First-principles data

## amorphous InGaZnO_x (In/Ga/Zn molar ratio 1/4/1), Ga atom (bonded to 4 O; 3.05 Å from the defect) at an O vacancy (charge +2; the missing O was bonded to 3 Ga; nearest metals Ga at 2.3 Å, Ga at 2.3 Å, Ga at 2.9 Å, Zn at 3.0 Å and Ga at 3.0 Å)
DFT (r2SCAN) results
remark: such values missed their lab check; a learned potential made the glass; includes a lasting rearrangement of the glass
quadrupole coupling C_Q of ⁷¹Ga: -16.8 MHz
field-gradient asymmetry η: 0.34

## Ga₂O₃ (amorphous), Ga atom (bonded to 5 O; 4.00 Å from the defect) at an O vacancy (charge +2; the missing O was bonded to 3 Ga; nearest metals Ga at 1.9 Å, Ga at 2.2 Å, Ga at 2.9 Å, Ga at 3.0 Å and Ga at 3.2 Å)
DFT (r2SCAN) results
remark: such values missed their lab check; a learned potential made the glass; includes a lasting rearrangement of the glass
quadrupole coupling C_Q of ⁷¹Ga: 8.5 MHz
field-gradient asymmetry η: 0.71

## amorphous oxide of Ga and Zn in the atomic ratio 2:1, Ga atom (bonded to 3 O; to 4 O without the defect; 1.51 Å from the defect) at an O vacancy (charge 0; the missing O was bonded to 2 Ga and 1 Zn; nearest metals Ga at 1.5 Å, Ga at 1.6 Å, Zn at 1.6 Å, Zn at 3.7 Å and Ga at 3.8 Å)
LAK on r²SCAN geometries results
remark: such values missed their lab check; a learned potential made the glass; the sign means little, as η is near 1
quadrupole coupling C_Q of ⁷¹Ga: -5.1 MHz

## amorphous oxide of Ga and Zn in the atomic ratio 5:1, Ga atom (bonded to 5 O at 1.91 to 2.07 Å), sample 6, generated by quenching, no defect introduced
DFT (r2SCAN) results
remark: such values missed their lab check; a learned potential made the glass; the sign means little, as η is near 1
quadrupole coupling C_Q of ⁷¹Ga: -13.9 MHz
field-gradient asymmetry η: 1

## amorphous InGaZnO_x (In/Ga/Zn molar ratio 1/3/2), Ga atom (bonded to 4 O at 1.85 to 1.87 Å), sample 8, generated by quenching, no defect introduced
HSE06 on r²SCAN geometries results
remark: such values missed their lab check; a learned potential made the glass
quadrupole coupling C_Q of ⁷¹Ga: -11.3 MHz

## amorphous In-Ga-Zn oxide (In:Ga:Zn = 1:2:1), Ga atom (neighbours O at 1.81, 1.86, 1.88 and 1.98 Å; nearest metal Ga at 2.78 Å; 2.11 Å from the defect) at an O vacancy (charge +2; the missing O was bonded to 1 In and 2 Ga; nearest metals Ga at 2.1 Å, Ga at 2.3 Å, In at 3.2 Å, In at 3.4 Å and Ga at 3.5 Å)
HSE06 on r²SCAN geometries results
remark: such values missed their lab check; a learned potential made the glass; the structure isn't a minimum in HSE06; includes a lasting rearrangement of the glass
quadrupole coupling C_Q of ⁷¹Ga: 34.0 MHz
field-gradient asymmetry η: 0.25

## amorphous InGaZnO_x (In/Ga/Zn molar ratio 1/3/6), Ga atom (bonded to 4 O; 3.54 Å from the defect) at an O vacancy holding one H (charge +1; as H on metal; the missing O was bonded to 1 Ga and 3 Zn; nearest metals Ga at 1.7 Å, Zn at 2.0 Å, Zn at 2.1 Å, Zn at 2.6 Å and Zn at 3.4 Å)
DFT (r2SCAN) results
remark: such values missed their lab check; a learned potential made the glass
quadrupole coupling C_Q of ⁷¹Ga: 14.3 MHz
field-gradient asymmetry η: 0.87

## amorphous oxide of Ga and Zn in the atomic ratio 1:1, Ga atom (bonded to 4 O; 3.28 Å from the defect) at an O vacancy holding one H (charge +1; as H on metal; the missing O was bonded to 2 Ga and 1 Zn; nearest metals Ga at 1.5 Å, Ga at 2.1 Å, Zn at 2.3 Å, Ga at 3.3 Å and Ga at 3.4 Å)
HSE06 on r²SCAN geometries results
remark: such values missed their lab check; a learned potential made the glass
quadrupole coupling C_Q of ⁷¹Ga: 19.9 MHz

## amorphous oxide of In and Ga in the atomic ratio 1:2, Ga atom (bonded to 4 O at 1.80 to 1.87 Å) (the lower in coupling of 2 such), sample 8, generated by quenching, no defect introduced
DFT (r2SCAN) results
remark: such values missed their lab check; a learned potential made the glass
quadrupole coupling C_Q of ⁷¹Ga: 13.4 MHz
field-gradient asymmetry η: 0.76

## amorphous oxide of In and Ga in the atomic ratio 1:5, Ga atom (bonded to 5 O; 2.32 Å from the defect) at an O vacancy (charge +2; the missing O was bonded to 4 Ga; nearest metals Ga at 2.2 Å, Ga at 2.3 Å, Ga at 3.1 Å, Ga at 3.1 Å and Ga at 3.1 Å)
DFT (r2SCAN) results
remark: such values missed their lab check; a learned potential made the glass; includes a lasting rearrangement of the glass
quadrupole coupling C_Q of ⁷¹Ga: -20.2 MHz
field-gradient asymmetry η: 0.31

## amorphous In-Ga-Zn oxide (In:Ga:Zn = 3:2:1), Ga atom (bonded to 5 O; 3.94 Å from the defect) at interstitial H (charge -1; as H on metal; nearest metals In at 1.8 Å, In at 1.9 Å, In at 2.7 Å, In at 3.0 Å and Zn at 3.2 Å)
LAK on r²SCAN geometries results
remark: such values missed their lab check; a learned potential made the glass; usually not the lowest form at this charge
quadrupole coupling C_Q of ⁷¹Ga: 19.1 MHz

## amorphous InGaZnO_x (In/Ga/Zn molar ratio 2/1/1), Ga atom (bonded to 5 O; 3.35 Å from the defect) at an O vacancy with one H 2.6 Å away (charge -1; as H on metal; the missing O was bonded to 3 In; the metals nearest to the vacant site are In at 1.7 Å, In at 1.8 Å, In at 2.3 Å, In at 3.1 Å and Ga at 3.4 Å)
LAK on r²SCAN geometries results
remark: such values missed their lab check; a learned potential made the glass; it may ionize in a larger cell; metals trap two of the electrons, and in HSE06 such forms are almost never as stable as charge +1; the sign means little, as η is near 1
quadrupole coupling C_Q of ⁷¹Ga: 17.4 MHz